First-principles data

crystal & symmetry & method & result \\
\hline
KNaTaWO6 & R-3m & r2SCAN & intrinsic resistivity at 300 K 24 μΩ·cm \\
K$_2$Cu$_3$(SeO$_3$)$_4$ & P$\bar{1}$, No. 2 & r2SCAN+U & B$_0$ 23 GPa \\